Calculated properties

- HfPtNiIn in F-43m: PET-OMat-S (machine-learned potential) Voigt–Reuss–Hill shear modulus 32.75 GPa, E_Hill 91.99 GPa, elastic modulus C11 173.8 GPa, elastic modulus C12 154.0 GPa, elastic modulus C44 68.75 GPa, Poisson's ratio from the Hill-averaged bulk and shear moduli 0.405
- HfN2V in P-6: LDA (VWN) computed E_gap 0.00 eV